First-principles data

- Bi3SbSi6S18 in P3: hybrid DFT (HSE06) D_calc 3.267 g cm⁻³, mean nearest-neighbour distance 2.179 angstrom, a-axis length 8.480 angstrom, c-axis lattice parameter 12.20 angstrom, average distance between Bi and its 3 nearest neighbours 2.587 angstrom, average distance between Sb and its 3 nearest neighbours 2.473 angstrom
- Bi₂Li₂SeS in Pm: DFT (r2SCAN) D_calc 5.757 g cm⁻³, mean nearest-neighbour distance 2.553 angstrom, average distance between S and its 5 nearest neighbours 2.524 angstrom, average distance between Se and its 5 nearest neighbours 2.602 angstrom
- Cu₆Ni₄RuCo in Cm: DFT-PBEsol D_calc 9.685 g cm⁻³, mean nearest-neighbour distance 2.465 angstrom, a-axis length 8.662 angstrom, b 4.984 angstrom, c-axis lattice parameter 7.529 angstrom, interaxial angle β in the conventional cell 125.0 degrees
- PdCuCo₆ in Pmm2: DFT (r2SCAN) D_calc 9.502 g cm⁻³, mean nearest-neighbour distance 2.459 angstrom, average distance between Cu and its 12 nearest neighbours 2.564 angstrom, average distance between Pd and its 12 nearest neighbours 2.578 angstrom
- GaAl₃Pt₁₀Y₂ in Amm2: DFT (r2SCAN) D_calc 14.93 g cm⁻³, mean nearest-neighbour distance 2.658 angstrom, a-axis length 5.799 angstrom, b 5.796 angstrom, c-axis lattice parameter 15.09 angstrom, average distance between Al and its 12 nearest neighbours 2.700 angstrom
- AgIn in Pmma: DFT (r2SCAN) D_calc 9.068 g cm⁻³, mean nearest-neighbour distance 2.933 angstrom, average distance between Ag and its 12 nearest neighbours 3.061 angstrom, average distance between In and its 12 nearest neighbours 3.075 angstrom
- CdSr₂Ge₂OS₆ in P-42₁m: hybrid DFT (HSE06) D_calc 3.632 g cm⁻³, mean nearest-neighbour distance 2.243 angstrom, a-axis length 9.686 angstrom, c-axis lattice parameter 6.250 angstrom, average distance between Cd and its 4 nearest neighbours 2.513 angstrom [experiment: density = 3.76 g/cm³ (tetragonal, X-ray density), a = 9.573 Å (tetragonal)]
- La₅Si₂O₁₂ in C2/m: DFT-PBEsol D_calc 5.853 g cm⁻³, mean nearest-neighbour distance 2.075 angstrom, a-axis length 12.58 angstrom, b 5.777 angstrom, c-axis lattice parameter 7.706 angstrom, interaxial angle β in the conventional cell 107.2 degrees